crystal  symmetry  system  theory  result  measured
FeCo₄Ge  C2/m  -  r2SCAN meta-GGA  bulk modulus K 182 GPa  -
Mg₃Co₄Ge₃  I4/mmm  -  r2SCAN meta-GGA  volume 14.8 Å³ per atom  -
CaAgBi  Pnma  start: HSE06  G0W0 from HSE06 with spin-orbit coupling  energy margin of the class assignment at the G0W0 level 0.46 eV; E_inv (G0W0, negative for inverted bands) -0.46 eV; lasting inversion energy from one-shot GW -0.46 eV  -
YMoSe₃  R32  -  r2SCAN+rVV10  volume 24.9 Å³ per atom  -
PdHfF6  R-3  -  HSE06 hybrid DFT  computed electronic band gap 4.43 eV  -
BaGa₂GeSe₆  P42₁2  spin-unpolarized  r2SCAN meta-GGA  mass density 4.48 g/cc; E_coh 3.65 eV atom⁻¹  BaGa2GeSe6 (trigonal, R3): density = 5.201 g/cm³ (X-ray density)
IrV2O5  P4/mmm  -  r2SCAN+U  E_form -1.74 eV atom⁻¹  -
YInHfTe₅  P2₁/m  -  r2SCAN meta-GGA  net spin moment 0.00 μB/atom  -
FeNb₄Te₄  Ibam  -  r2SCAN+rVV10  E_form -0.46 eV atom⁻¹  -
NiPd₂  I4/mmm  double counting: fixed, bands: pbesol, kelvin: 600  PBEsol+DMFT at 600 K with a fixed double counting  magnetic-ion PDOS normalized to the total DOS at the poorer DMFT gap edge (0 when the gap is absent or determined by a wide band) 0.00 %  -
Li₃NbTe₄ (100)  P-43m  -  r2SCAN+rVV10  E_vac − E_VBM 4.62 eV  -
Li₃Mn₂(CO₃)₃F  Cc  -  r2SCAN+U  mass density 3.04 g/cc; formation energy ΔE_cp relative to the most competing phases 51 meV/atom  -
MnTc3O8  P2  -  r2SCAN meta-GGA  volume 10.4 Å³ per atom  -
Cu2CoSe3  Cc  -  r2SCAN+rVV10  mass density 5.88 g/cc; formation energy ΔE_cp relative to the most competing phases 88 meV/atom; E_coh 3.76 eV atom⁻¹; DOS at the Fermi level 0.69 per eV per atom  -
Y₂HfSi  P4₂/n  -  r2SCAN meta-GGA  E_form -0.36 eV atom⁻¹  -
La₂PtGe₂  I4₁/amd  -  r2SCAN meta-GGA  net spin moment 0.00 μB/atom  -